In the lab, YbS (Fm-3m) shows a zone-centre LO phonon of 276 cm⁻¹ (77 K, IR). We ran revPBE+D3 on rock-salt YbS (space group Fm-3m) (remark: the same as without the splitting, since it is a metal in revPBE+D3) and found that its NAC-corrected ω_max at Γ is 247 cm^-1. When AgBr (Fm-3m) is measured, the Debye temperature is 140 K (calorimetric, fit at T near theta/2). We ran r²SCAN0 on bromargyrite (silver bromide) and found that its T_Debye is 150 K.